orthorhombic Hf0.5Zr0.5O2 between W(001) electrodes, W atom (bonded to 1 O at 2.00 Å and 9 W at 2.65 to 3.32 Å; in the electrode's outer plane that the polarization points away from) in a stack; PBEsol ΔSCF on r2SCAN geometries (remark: atoms' shifts narrowly missed their lab check; one small model of the interface); Fermi-level-referenced W 4f7/2 binding energy (calibrated with one measured line): 30.98 eV; XPS binding-energy shift of W 4f referenced to the average line in the electrode's interior: -0.05 eV; initial-state (IS) term of the W 4f core-level shift (CLS) with the mean line inside the electrode set to zero: 0.16 eV; final-state (screening) contribution to the W 4f binding-energy shift, referenced to the electrode-interior average: -0.21 eV
OsSi (osmium silicide) [Pm-3m], random distribution of Os on the Si sublattice, 6.1 per 100 lattice sites, or 12% of the Si sites; DFT-PBEsol; rms displacement u_rms of atoms from their lattice sites: 0.20 Å; largest principal strain against the perfect crystal at equal volume (in any cell, uncertain by up to 2 points): 2.9 %
unsupported (001) nanosheet comprising 6 cationic layers of t-Hf0.5Zr0.5O2 (P42/nmc), indexed on a 3.6 × 3.6 × 5.2 Å cell, Hf and Zr in alternate planes, with 2 HF taken up on each face per 26 Å² cell; r2SCAN+rVV10 (remark: not checked against measurements; it may have no barrier to the lower form; only metastable); longitudinal surface stress along the 5.06 Å edge of the surface cell (negative if compressive): -3.56 N/m; surface stress in the in-plane direction orthogonal to the 5.06 Å edge of the surface cell (positive values tensile): -0.66 N/m; magnitude of the surface shear stress along the 5.06 Å cell edge: 0.10 N/m
product complex of the gas-phase reaction RuCp2 + SiH(OSiH3)3 → RuHCp + Si(OSiH3)3(cyclo[CHCHCHCHCH]), singlet; second reactant: a molecular model of a hydride; surface modeled: silica; PBE0-D3(BJ)//ωB97X-D3(BJ) (remark: not checked against measurements); relative enthalpy ΔH at 298 K (isolated reactants taken as zero): 45.3 kJ mol⁻¹
clean (0001) surface of cobalt, reaction CoCp2 → C10H9Co* + H* (by C-H scission; CoCp2 = bis(cyclopentadienyl)cobalt) at a full inhibitor layer of (dimethylamino)trimethylsilane (bound by SiMe3(NMe2) → SiC5H14N* + ½ H2; 2.0 per nm²), 1.47 nm² cell, gas at 10 Pa; transition-state theory on r2SCAN+rVV10 (remark: not checked against measurements; its electronic state is in doubt; the inhibitors move aside, over an unknown barrier; with estimated vibrations); log10 of the rate constant of the reverse reaction in s⁻¹ at 250 °C: 5.0
CH3CH adsorbed on Ru(10-11); optB88-vdW//rev-vdW-DF2 (remark: the same calculation in rev-vdW-DF2 missed its lab check; some starts fell apart, so it may be short-lived); reaction energy of formation from gaseous CH4 and gaseous H2: 0.79 eV
gaseous GaCl2(dmae)⁺, doublet, cation of: dichloro(2-dimethylaminoethoxo)gallium; ωB97X-D3(BJ); shortest distance from the central gallium atom to a ligand chlorine atom: 2.093 Å; longest centre–ligand distance r_max(Ga–Cl): 2.106 Å; gallium–oxygen distance: 2.053 Å; gallium–nitrogen distance: 2.021 Å; θ_Cl-Ga-Cl: 131 °; smallest Cl–Ga–N valence angle: 108 °
Ti replacing Zr in the TiN(001)/m-ZrO2(010)/TiN(001) stack with 5.5 additional O per square nanometre, 10.7 Å from the electrode's outer plane at interface 1, in the monoclinic ZrO2, at a site bonded to 7 O, 9.2×10¹³ per cm²; DFT-r2SCAN (remark: one site in one model); defect charge q for the Fermi level at that of the electrode: 0.00 e; ΔN_Bader of the electrode due to the defect (positive for electrons gained): -0.01; titanium Bader charge: 2.35 e; Ti–O bond length, the shortest bond of the Ti atom: 1.86 Å
an isolated pair of neutral K and Nb atoms, lowest electronic state found, classical scattering by the repulsive part of the potential, by centre-of-mass energy; scalar-relativistic PBE0 (remark: not checked against measurements); momentum-transfer cross section at 100 eV: 4.16 Å²; momentum-transfer cross section at 300 eV: 2.49 Å²; momentum-transfer cross section at 1000 eV: 1.28 Å²; momentum-transfer cross section at 3000 eV: 0.614 Å²
am-Al2O3 with a surface OH concentration of 7.2 per nm², C atom (bonded to 3 H and N; one of 2 alike) of intact adsorbed 1,3-dimethylimidazol-2-ylidene, coverage 0.90 per nm²; r2SCAN on r2SCAN+rVV10 geometries (remark: one small patch, and a learned potential made the glass; the surface is metastable, as it has a lower form); Bader charge on C in the ground state: 0.31 e; final-state partial charge on C from Bader analysis, including the charge of the core hole: -0.77 e; gain in QTAIM electron population of the adsorbate due to the core hole (exaggerates the charge transfer): 0.09; full span of initial-state C 1s XPS shifts within the set of like atoms (highest − lowest): 0.19 eV
the gas-phase dissociation Ta(OMe)2 → Ta(OMe) + OCH3; PBE0-D3(BJ)//ωB97X-D3(BJ) (remark: not checked against measurements; a ground state's spin is unsure); bond dissociation energy D_0: 5.26 eV
Al-La compound Al2La [Fd-3m], V_La center; DFT-r2SCAN (remark: this method missed its lab check on diffusion in compounds); effective defect formation energy in the stoichiometric compound at 300 °C: 1.37 eV
organosilica glass (SiCOH) with Si:CH3 = 3:2 (model composition Si27C18O45H54), reaction Si-O + H2 → Si-H + H-O of one molecule with one Si-O bond, at one 1.64 Å bond picked for a low transition state, with the attacked Si bonded to 3 O and 1 C, and the leaving O to 2 Si at an angle of 127° to the bond; r2SCAN on r2SCAN+rVV10 geometries (remark: barely checked against measurements; the glass is a bond-switching model; probably about 0.2 eV too low, to judge by coupled cluster on molecules); transition-state energy relative to the gas-phase molecule and pristine glass: 2.51 eV; barrier to reaction from the molecule's energetically most favourable state beside the bond: 2.38 eV
polar orthorhombic (Pca21) Hf0.5Zr0.5O2 with Y on 18.8% of the cation sites and compensating vacancies on 4.69% of the O sites, stress-free, one quasi-random Hf13Zr13Y6O61 cell, single domain, axis 1 the long one and 3 along the polarization as counted from fluorite; r2SCAN+rVV10 (remark: not checked against measurements; the polar phase is strongly distorted; a more distorted form of the stress-free polar phase is lower); elastic constant C11: 344 GPa; elastic constant C22: 381 GPa; elastic constant C33: 369 GPa; elastic constant C23: 127 GPa; elastic constant C13: 107 GPa; elastic constant C12: 137 GPa
gas-phase dissociative electron attachment e⁻ + WCp(CO)2 → W(CO)2⁻ + Cp; r2SCAN-D4//ωB97X-D3(BJ) (remark: not checked against measurements; a ground state's spin is unsure); reaction threshold energy from thermochemistry at 0 K: 2.98 eV
Pd2Si (palladium silicide) [P-62m], 0.2 at.% excess Pd; RPBE + transition-state theory with r2SCAN vibrations (remark: the same calculation in r2SCAN missed its lab check on diffusion in compounds; may not be converged with the cell's size; the crystal distorts easily, so it may depend on the cell; a lower path may exist); activation energy for net-transport (non-tracer) diffusion of whole formula units along the c axis at 300 °C: 0.54 eV
O vacancy with extra H and F, near the a-HfO2/a-In2O3 interface, 0.6 Å into the amorphous In2O3 from interface 1; DFT-HSE06 (remark: one site in one model; a lower structure may be missing; its depth differs with its charge; not checked against measurements); energy of the passivating reaction with atom exchange against H2 and F2 molecules (negative when exothermic), Fermi level mid-gap in amorphous In2O3: -4.88 eV; passivation reaction energy (negative if exothermic) from HF (Fermi level at mid-gap of amorphous In2O3): -1.97 eV
amorphous In-Ga-Zn oxide (In:Ga:Zn = 4:2:3), O atom (bonded to 2 In and 2 Ga; 2.74 Å from the defect) at an O vacancy (charge +2; the missing O was bonded to 1 In, 2 Ga and 1 Zn; nearest metals In at 2.2 Å, Ga at 2.2 Å, Ga at 2.4 Å, Zn at 3.1 Å and Ga at 3.2 Å); LAK on r2SCAN geometries (remark: such values missed their lab check; a learned potential made the glass; the structure isn't a minimum in HSE06); oxygen-17 quadrupolar coupling C_Q: -1.97 MHz
orthorhombic antipolar Hf0.5Zr0.5O2 (space group No. 61, Pbca) containing yttrium on 3.12% and tantalum on 3.12% of its cation sites, stress-free, one quasi-random Hf15Zr15YTaO64 cell; r2SCAN+rVV10 (remark: not checked against measurements); shortest pseudocubic lattice parameter: 5.017 Å; intermediate pseudocubic lattice parameter: 5.071 Å; largest of the three pseudocubic cell lengths: 5.241 Å
the Σ9 (114)[1-10] symmetric tilt grain boundary in rock-salt TiC; DFT-r2SCAN (remark: not checked against measurements); grain boundary energy: 1.845 J m-2; interface excess volume per area: 0.28 Å
silver impurity at the CSL Σ5 (310)[001] symmetric tilt boundary in fcc rhodium, substituting for Rh 2.9 Å from the boundary plane, one solute atom per 0.91 nm²; DFT-r2SCAN (remark: this method missed its lab check); ΔE_seg (bulk Rh substitutional reference, negative = exothermic segregation): -0.12 eV
bare (10-10) surface of GaN, etch step HF(g) → F (on 1 Ga) + H (on 1 N) (HF splitting its H-F bond, starting over Ga and N), 0.99 nm² cell; RPBE//r2SCAN+rVV10 (remark: not checked against measurements); energy of reaction (infinitely separated reactants to product): -2.25 eV
lone vanadium atom on a free-standing one-layer 1T-SnS2 membrane with one missing S atom in the top face, where it lands from below; r2SCAN+rVV10 (remark: this method missed its lab check); height above the mid-plane of the sheet: -2.27 Å
N occupying the oxygen site in amorphous 2:2:1 In-Ga-Zn oxide, at an O site originally bonded to Ga at 1.89 Å, In at 2.08 Å, In at 2.09 Å, Fermi level at the conduction band minimum, against ½N2 and ½O2; DFT-HSE06 (remark: a learned potential made the glass; not checked against measurements, and a related check on crystals missed; one site in one model); formation energy in charge state +1: 4.55 eV; formation energy in charge state -1: 3.39 eV